Calculated properties

orthorhombic CsZnPSe$_4$ in I222; HSE06; calculated band gap E$_g$ 2.77 eV
Dy2HgSn2 in P4/mbm; r²SCAN; D$_{calc}$ 9.75 g cm⁻³; electronic DOS g(E$_F$) 0.358 per eV per atom
Li3H2F in P-3m1; a symmetry test for piezoelectricity; unsigned longitudinal piezoelectric modulus d in the c direction 0.0 pC/N; maximum thickness-extensional electromechanical coupling k_t² 0.0 %; d$_{33}$,max 0.0 pC/N; maximum longitudinal piezoelectric stress coefficient 0.00 C/m2; maximum effective transverse piezoelectric coefficient e$_{31}$,f 0.00 C/m2; piezoelectric voltage coefficient g$_{33}$ along the direction of its maximum 0 mV m/N
monoclinic Na$_3$Ca$_2$SbO$_6$ in C2/m; DD-r²SCANH with spin-orbit coupling; E$_g$^dir − E$_g$ (DD-r2SCANH) 0.21 eV
orthorhombic SrCa$_3$Pt in Amm2; r²SCAN; average interband ε$_2$ from 800 to 2500 nm 31.5; volume-normalized absorption cross-section of a small spherical particle in water, averaged over λ = 700–1350 nm 6.3 μm² per μm³; volume-normalized absorption cross-section of a small spherical particle in water, averaged over λ = 400–700 nm 58.6 μm² per μm³
CsCl-type KH in Pm-3m; r²SCAN+rVV10; formation energy -0.27 eV/atom; vs expt.: KH (Fm-3m): formation enthalpy = -57.8 kJ/mol (298 K, standard heat of formation)
tetragonal lead(II) oxide (PbO) in P4/nmm; G0W0 with spin-orbit coupling; calculated band gap E$_g$ 2.30 eV; vs expt.: band gap = 1.9 eV (tetragonal, indirect)
orthorhombic YGa in Cmcm; r²SCAN+rVV10; fraction of incident solar radiation absorbed by a flat surface 52 %; plasmonic FOM (−Re ε/Im ε) at 633 nm 0.00; spectral reflectance at 633 nm 48 %; visible light transmittance of a film 10 nm thick 35 %; 633 nm reflectivity contrast between light polarizations 11 points
rosiaite-type calcium metaantimonate, temperature: 300, carriers: electrons, doping: 19; r²SCAN; electron deformation potential 6.0 eV; AMSET input high-frequency relative permittivity 3.4; static dielectric constant ε$_s$ (AMSET input) 8.9; effective PO phonon energy ħω_PO 58 meV; longitudinal elastic stiffness given to AMSET 187 GPa
monoclinic BaBe$_2$(PO$_4$)$_2$ in P2$_1$/c; r²SCAN; ion-clamped dielectric constant 2.59; lowest optical phonon frequency at Γ 71 cm-1; maximum zone-center phonon frequency with LO-TO splitting 1224 cm-1
rhombohedral Li$_4$CeSn$_2$ in R$\bar{3}$m, temperature: 300; scattering in proportion to the density of states in LDA with spin-orbit coupling; Seebeck coefficient S at 300 K and zero doping for a scattering rate proportional to the density of states 254 μV/K
rhombohedral CaAs$_9$ in R$\bar{3}$m; r²SCAN; lowest optical phonon frequency at Γ -180 cm-1; highest Γ-point phonon frequency without LO–TO splitting 218 cm-1
hexagonal SrGaC$_3$ in P6/mmm; r²SCAN; fraction of incident solar radiation absorbed by a flat surface 55 %; plasmonic FOM (−Re ε/Im ε) at 532 nm 0.00; spectral reflectance at 532 nm 37 %; visible light transmittance of a film 10 nm thick 38 %; 532 nm reflectivity contrast between light polarizations 23 points
tetragonal Cs$_2$Hg$_3$PbBi$_4$ in P$\bar{4}$m2; r²SCAN; width of the hyperbolic energy window 0.00 eV; CIE 1976 a,b chroma 5; CIELAB lightness 72; CIELAB a* 2; b* -5; lowest plasma energy E$_p$ over electric-field directions 2.33 eV
Ti5Ru7Sb3 in R3m; r²SCAN (remark: the magnetic order is undecided); net spin moment 0.03 μ_B/atom
cubic Li$_2$InPb in Fm$\bar{3}$m; GGA-PBEsol; net spin moment 0.00 μ_B/atom
tetragonal Yb$_2$AlGe$_2$ in P4/mbm; r²SCAN; formation energy -0.71 eV/atom
tetragonal Ag$_2$MgF$_4$ in I4/mmm; DD-r²SCANH with spin-orbit coupling; E$_g$^dir − E$_g$ (DD-r2SCANH) 0.25 eV
orthorhombic Na$_5$AsS$_4$F$_2$ in Amm2; G₀W₀@r²SCAN; smallest direct quasiparticle gap from G0W0 on top of r2SCAN 4.18 eV; offset of the smallest direct gap above the band gap in G0W0 starting from r2SCAN 0.07 eV
CsBH4 in F-43m; r²SCAN; calculated band gap E$_g$ 6.10 eV
orthorhombic LuAlGeO$_5$ in Pbam; r²SCAN; calculated smallest direct band-gap energy E$_g$,dir 4.57 eV
ScBeC in P63/mmc; GGA-PBEsol; ρ(300 K) for 8 nm × 8 nm wire 22.3 μΩ·cm
β-GaAlO$_3$; r²SCAN with independent particles and HSE06's gap, at 589 nm; refractive index at 589 nm 1.79
monoclinic lithium superoxide (LiO$_2$) in C2/m; r²SCAN+rVV10; net spin moment 0.00 μ_B/atom
triclinic Li$_7$NiMo$_2$O$_{10}$ in P$\bar{1}$; r²SCAN; D$_{calc}$ 4.32 g cm⁻³; formation energy with respect to competing phases 32 meV atom⁻¹; cohesive energy 4.91 eV/atom
orthorhombic CaInBr$_3$ in Cmcm; r²SCAN+rVV10 with independent particles and HSE06's gap, at long wavelengths; independent-particle birefringence Δn in the long-wavelength limit 0.015; independent-particle refractive index in the long-wavelength limit 2.03
AgMnBr3 in R-3; r²SCAN+U+rVV10; net spin moment 0.00 μ_B/atom
hexagonal CaAuAs in P$\bar{6}$2m; PET-OMAD; isochoric thermal pressure coefficient γ$_V$ (ML potential, 300 K) 5.40 MPa/K
β-mercury peroxide; r²SCAN, of the electrons alone; Δn 0.611; RI 2.279
monoclinic Sr$_2$CoO$_3$ in C2/m; HSE06; calculated band gap E$_g$ 2.85 eV
Zr2CCl2 in P-3m1; r²SCAN+rVV10; calculated band gap E$_g$ 0.00 eV
rhombohedral Na$_5$F$_7$ in R$\bar{3}$m; LDA; formation energy -2.42 eV/atom